Simulation summary

ωB97X-D3(BJ) run on transition state for conversion of SiBr4 and CH3CH2OH into SiBr3OCH2CH3 and HBr by homogeneous vapor-phase protonolysis, singlet path finished: length of the forming H–Br bond = 1.86 Å, forming-bond H-Br Mayer BO = 0.38